Computed values

When In2Al5As4P3 in R3m, no. 160 is calculated with GGA-PBEsol, the atomic volume is 23.2 Å³ per atom.

We ran HSE on SrMgS2O8 in R-3 (+1.5% biaxial strain in the (0001) plane) and found that its atomic volume is 12.2 Å³ per atom.

When ordered In0.25Al0.75P0.5Sb0.25As0.25 in Amm2, no. 38 (under 3 GPa) is calculated with r²SCAN, the atomic volume is 23.5 Å³ per atom.

We ran r²SCAN on CsSrH2F in P4/mmm, no. 123 (+3% equibiaxial strain in (001)) and found that its atomic volume is 23.6 Å³ per atom.